We ran ωB97M-V/C-PCM//B3LYP-D4 on the aqueous cleavage of the Si-O bond of Si(CH3)(OH)2-OSiH3 (a cluster model of a low-k organosilicate) by acetic acid (extra explicit waters: 3, etchant: 1 M, mechanism: associative) (remark: this method missed its lab check; the change with temperature is unreliable) and found that its log10 of the pseudo-first-order Eyring rate constant per bond in s⁻¹ at 80 °C and 1 mol/L etchant is -1.2.
When the Si–Si bond-breaking reaction of OH⁻ with SiH3-SiH3, a cluster model for silicon, in water (no further explicit solvent waters, etchant at 1 M, associative pathway) is calculated with PBE0-D3(BJ)/SMD//B3LYP-D4 (remark: this method missed its lab check; the change with temperature is unreliable; the vibrations don't confirm a saddle; with so few waters the barrier may be far off), the log10 of the pseudo-first-order Eyring rate constant per bond in s⁻¹ at 80 °C and 1 mol/L etchant is 7.6.
When the breaking in water of the silicon–oxygen bond of Si(OSiH3)2F-OSiH3, a cluster mimicking SiO2, by NH2OH binding through its own oxygen (extra explicit waters: 3, etchant: 1 M, mechanism: associative) is calculated with LC-ωPBE-D3(BJ)/SMD//B3LYP-D4 (remark: this method missed its lab check; the change with temperature is unreliable), the log10 of the pseudo-first-order Eyring rate constant per bond in s⁻¹ at 80 °C and 1 mol/L etchant is -0.1.
We ran LC-ωPBE-D3(BJ)/SMD//B3LYP-D4 on Si-H bond oxidation by H2O2 together with NH3 in water, with the Si(SiH3)2(OH)-H cluster representing silicon (microsolvated by 3 additional waters, 1 M etchant with its components preassociated, oxidation via a stepwise route) (remark: this method missed its lab check; the change with temperature is unreliable) and found that its log₁₀(k_TST/s⁻¹) per bond (80 °C, [preassociated etchant] = 1 M) is -6.6.
We ran PBE0-D3(BJ)/SMD//B3LYP-D4 on the aqueous cleavage of the Si-As bond of SiH2(OH)-AsH2 (a cluster model of arsenic-doped silicon) by HF2⁻ with NH4⁺ (3 further explicit waters, etchant at 1 mol/L, its parts already together, associative path) (remark: this method missed its lab check; the change with temperature is unreliable) and found that its log₁₀(k_TST/s⁻¹) per bond (80 °C, [preassociated etchant] = 1 M) is 4.0.
When the Ge–H bond of the SiGe model cluster GeH2(SiH3)–H oxidized by aqueous H2O2 in the presence of F⁻ (+3 explicit H2O, [preassociated etchant] = 1 M, one-step oxidation) is calculated with LC-ωPBE-D3(BJ)/SMD//B3LYP-D4 (remark: this method missed its lab check; the change with temperature is unreliable; B3LYP-D4 and ωB97M-V disagree, so the saddle may be misplaced; ωB97M-V's barriers for Ge and SiGe are far above those from measured etch rates), the log₁₀(k_TST/s⁻¹) per bond (80 °C, [preassociated etchant] = 1 M) is -16.3.
We ran ωB97M-V/C-PCM//B3LYP-D4 on aqueous Si–H hydrolysis on silicon with NH3 as promoter (cluster model: SiH2(SiH3)-H) (extra explicit waters: 3, etchant: 1 M, mechanism: associative) (remark: this method missed its lab check; the change with temperature is unreliable) and found that its log10 of the pseudo-first-order Eyring rate constant per bond in s⁻¹ at 80 °C and 1 mol/L etchant is -2.2.
We ran ωB97M-V/C-PCM//B3LYP-D4 on aqueous scission of the Si-Si bond in SiH2-Si by water, assisted by H3PO4, on the edge of a 10-atom silicon cage terminated with H, a cluster model of Si (100) (adduct-free direct pathway, 1 M etchant, 3 added explicit waters) (remark: this method missed its lab check; the change with temperature is unreliable) and found that its log10 of the pseudo-first-order Eyring rate constant per bond in s⁻¹ at 80 °C and 1 mol/L etchant is -10.4 and its log10 of the pseudo-first-order Eyring rate constant per bond in s⁻¹ at 160 °C and 1 mol/L etchant is -8.0.
When aqueous-phase water attack on the phosphosilicate glass (PSG) model cluster SiF3-OPO(OH)2 with rupture of the Si–O bond (associative route in pure H₂O, 3 explicit waters in addition to the reactants) is calculated with r2SCAN-D4/SMD//B3LYP-D4 (remark: this method missed its lab check; the change with temperature is unreliable), the log10 k (Eyring, per bond, k in s⁻¹, 80 °C, pure water) is 9.5 and the log10 k (Eyring, per bond, k in s⁻¹, 160 °C, pure water) is 10.1.
We ran LC-ωPBE-D3(BJ)/SMD//B3LYP-D4 on the aqueous cleavage of the Hf-O bond of Hf(OH)3-OY(OH)2(H2O) (a cluster model of doped or mixed HfO2) by water (hydrolyzed in pure water, 3 more waters included explicitly) (remark: this method missed its lab check; the change with temperature is unreliable; the metal has fewer neighbors than in many solids, so may react far more easily than its film; the metal may hold too few waters; ωB97M-V's barriers on metals are below measured ones; forms with a further bridge, which can be much lower, were left out) and found that its log10 k (Eyring, per bond, k in s⁻¹, 80 °C, pure water) is 6.1 and its log10 k (Eyring, per bond, k in s⁻¹, 160 °C, pure water) is 7.5.
When the cleavage of the Si–O bond by aqueous OH⁻ in the SiF3-OSiH3 cluster model of SiO2 (no further explicit solvent waters, etchant at 1 M, associative pathway) is calculated with DLPNO-CCSD(T)/CBS//B3LYP-D4 plus ωB97M-V/SMD solvation (remark: this method missed its lab check; the change with temperature is unreliable; with so few waters the barrier may be far off), the log10 of the pseudo-first-order Eyring rate constant per bond in s⁻¹ at 80 °C and 1 mol/L etchant is -0.6.
When the aqueous cleavage of the Si-O bond of Si(CH3)2(OH)-OSiH3 (a cluster model of a low-k organosilicate) by HF with H3O⁺ (3 further explicit waters, etchant at 1 mol/L, its parts already together, direct path with no adduct) is calculated with PBE0-D3(BJ)/SMD//B3LYP-D4 (remark: this method missed its lab check), the log₁₀(k_TST/s⁻¹) per bond (25 °C, [preassociated etchant] = 1 M) is -2.6.
We ran LC-ωPBE-D3(BJ)/SMD//B3LYP-D4 on the oxidation of the Ge–Si bond in the SiGe cluster model Ge(SiH3)(OH)2-SiH3 by H2O2 in aqueous solution (1 M etchant, +6 explicit H2O, multi-step oxidation) (remark: this method missed its lab check; the change with temperature is unreliable; ωB97M-V's barriers for Ge and SiGe are far above those from measured etch rates) and found that its log10 of the pseudo-first-order Eyring rate constant per bond in s⁻¹ at 80 °C and 1 mol/L etchant is -4.3.
We ran PBE0-D3(BJ)/SMD//B3LYP-D4 on the Si-O bond-breaking step in wet etching of SiO2 (modeled by the Si(OH)2F-OSiH3 cluster) by liquid water (associative route in pure H₂O, 6 explicit waters in addition to the reactants) (remark: this method missed its lab check; the change with temperature is unreliable) and found that its log10 k (Eyring, per bond, k in s⁻¹, 80 °C, pure water) is 4.2 and its log10 k (Eyring, per bond, k in s⁻¹, 160 °C, pure water) is 4.0.
We ran LC-ωPBE-D3(BJ)/SMD//B3LYP-D4 on the aqueous cleavage of the Ti-N bond of Ti(OH)3-NHTi(OH)3 (a cluster model of the oxidised surface of a nitride of Ti) by two HF (3 further explicit waters, etchant at 1 mol/L, its parts already together, a path on which the metal first binds the new group) (remark: this method missed its lab check; the metal has fewer neighbors than in many solids, so may react far more easily than its film; the metal may hold too few waters; ωB97M-V's barriers on metals are below measured ones; forms with a further bridge, which can be much lower, were left out) and found that its log₁₀(k_TST/s⁻¹) per bond (25 °C, [preassociated etchant] = 1 M) is 5.7.
When the aqueous cleavage of the Si-H bond of Si(SiH3)2(OH)-H (a cluster model of silicon) by F⁻ with NH4⁺ (3 further explicit waters, etchant at 1 mol/L, its parts already together, associative path) is calculated with DLPNO-CCSD(T)/CBS//B3LYP-D4 plus ωB97M-V/SMD solvation (remark: this method missed its lab check; the change with temperature is unreliable), the log₁₀(k_TST/s⁻¹) per bond (80 °C, [preassociated etchant] = 1 M) is -0.4.
We ran LC-ωPBE-D3(BJ)/SMD//B3LYP-D4 on the aqueous cleavage of the Si-H bond of Si(SiH3)3-H (a cluster model of silicon) by water (4 further explicit waters, in pure water, associative path) (remark: this method missed its lab check; the change with temperature is unreliable) and found that its log10 k (Eyring, per bond, k in s⁻¹, 80 °C, pure water) is -7.5 and its log10 k (Eyring, per bond, k in s⁻¹, 160 °C, pure water) is -5.5.
When the aqueous cleavage of the Zr-N bond of Zr(OH)3-NHZr(OH)3 (a cluster model of the oxidised surface of a nitride of Zr) by HF (3 further explicit waters, etchant at 1 mol/L, a path on which the metal first binds the new group) is calculated with PBE0-D3(BJ)/SMD//B3LYP-D4 (remark: this method missed its lab check; the metal has fewer neighbors than in many solids, so may react far more easily than its film; the metal may hold too few waters; ωB97M-V's barriers on metals are below measured ones; forms with a further bridge, which can be much lower, were left out), the log10 of the pseudo-first-order Eyring rate constant per bond in s⁻¹ at 25 °C and 1 mol/L etchant is 4.3.
When the cleavage of the Sc–O bond by aqueous HF2⁻ in the ScCl2(H2O)-OSc(OH)2(H2O) cluster model of Sc2O3 (with 3 extra explicit water molecules and 1 M etchant, route where the new group first attaches to the metal) is calculated with r2SCAN-D4/SMD//B3LYP-D4 (remark: this method missed its lab check; the change with temperature is unreliable; the metal has fewer neighbors than in many solids, so may react far more easily than its film; the metal may hold too few waters; ωB97M-V's barriers on metals are below measured ones; forms with a further bridge, which can be much lower, were left out), the log10 of the pseudo-first-order Eyring rate constant per bond in s⁻¹ at 80 °C and 1 mol/L etchant is 5.7.
When the aqueous cleavage of the Si-O bond of Si(OH)3-OC2H5 (a cluster model of deposited SiO2) by OH⁻ (3 further explicit waters, etchant at 1 mol/L, associative path) is calculated with ωB97M-V/C-PCM//B3LYP-D4 (remark: this method missed its lab check; the change with temperature is unreliable), the log10 of the pseudo-first-order Eyring rate constant per bond in s⁻¹ at 80 °C and 1 mol/L etchant is 5.6.
We ran r2SCAN-D4/SMD//B3LYP-D4 on Si–Si bond scission in SiH(SiH3)(OH)-SiH3 (Si cluster model) by aqueous F⁻ in the presence of NH4⁺ (3 extra explicit H2O, [preassociated etchant] = 1 M, associative mechanism) (remark: this method missed its lab check; the change with temperature is unreliable) and found that its log₁₀(k_TST/s⁻¹) per bond (80 °C, [preassociated etchant] = 1 M) is 1.9.
When Si–H bond cleavage in SiH2(OH)-H by HF in aqueous solution (extra explicit waters: 3, etchant: 1 M, mechanism: associative) is calculated with DLPNO-CCSD(T)/CBS//B3LYP-D4 plus ωB97M-V/SMD solvation (remark: this method missed its lab check; the change with temperature is unreliable), the log10 of the pseudo-first-order Eyring rate constant per bond in s⁻¹ at 80 °C and 1 mol/L etchant is 1.2.
We ran ωB97M-V/C-PCM//B3LYP-D4 on the aqueous cleavage of the Si-O bond of Si(CH3)F2-OSiH3 (a cluster model of a low-k organosilicate) by H3PO4 (3 further explicit waters, etchant at 1 mol/L, associative path) (remark: this method missed its lab check; the change with temperature is unreliable) and found that its log10 of the pseudo-first-order Eyring rate constant per bond in s⁻¹ at 80 °C and 1 mol/L etchant is 0.5 and its log10 of the pseudo-first-order Eyring rate constant per bond in s⁻¹ at 160 °C and 1 mol/L etchant is 0.7.
When Sn–N bond scission by H3PO4(aq) in the Sn(OH)3-NHSn(OH)3 cluster model of an oxidized Sn nitride surface (with 3 extra explicit water molecules and 1 M etchant, route where the new group first attaches to the metal) is calculated with r2SCAN-D4/SMD//B3LYP-D4 (remark: this method missed its lab check; the change with temperature is unreliable; rough, as its top isn't a saddle; the metal has fewer neighbors than in many solids, so may react far more easily than its film; the metal may hold too few waters; ωB97M-V's barriers on metals are below measured ones; forms with a further bridge, which can be much lower, were left out), the log10 of the pseudo-first-order Eyring rate constant per bond in s⁻¹ at 80 °C and 1 mol/L etchant is 2.1 and the log10 of the pseudo-first-order Eyring rate constant per bond in s⁻¹ at 160 °C and 1 mol/L etchant is 4.1.